Q: What does HSE06 hybrid DFT give for BeCd3HgS5 [P1]?
A: The formation energy referenced to the I-4 phases of BeCd4S5 and BeHg4S5 is -0.212 meV atom⁻¹.